First-principles data

## CoPt12Re3 (P4/mmm)
DFT-HSE06 results
remark: doubtful
mean atomic volume: 15.0 Å^3/atom